Simulation summary

| compound | space group | method | mean electron effective mass [m_e] |
|---|---|---|---|
| NaMgH3 (sodium magnesium hydride) | Pnma | DFT (r2SCAN) | 0.51 |
| gamma-germanium(II) telluride | - | r2SCAN+rVV10 | 0.15 |
| YCu5S4 | Immm | DFT (r2SCAN) | 0.14 |
| Ag5PS4Br2 | Amm2 | DFT (r2SCAN) | 0.25 |
| NpP2BrO8 | P-1 | DFT (r2SCAN) | 3.90 |
| monoclinic caesium tin chloride | - | r2SCAN+rVV10 | 0.79 |
| NaVTcS3 | P-1 | DFT (r2SCAN) | 1.20 |
| Co2FeF6 | C2/m | r2SCAN+U | 46.00 |
| K2AuH | Cmcm | r2SCAN+rVV10 | 0.51 |
| Tl3PbIn3Br8 | R-3m | r2SCAN+rVV10 | 0.31 |
| RaTe2 | C2/c | r2SCAN+rVV10 | 0.17 |
| NbVF6 | Fm-3m | r2SCAN+U | 6.20 |
| ThMgIr2H6 | R-3m | DFT (r2SCAN) | 0.71 |
| TlAg5F6 | C2/m | DFT (r2SCAN) | 0.53 |
| Cs2CdSnO4 | I-4 | DFT (r2SCAN) | 0.38 |
| Cs3(NH3)4H3 | I-43d | DFT (r2SCAN) | 2.80 |